Ti<sub>3</sub>Sb in P6<sub>3</sub>/mmc, no. 194 was studied in r2SCAN meta-GGA, where its formation energy from the elements equals -0.40 eV/atom.
Ru2TiAl in P4/mmm was studied in RPBE (remark: doubtful: it includes the strain energy of another functional's geometry), where its RuAl–RuTi mixing energy (Pm-3m endmembers as reference) equals -43.08 meV per atom.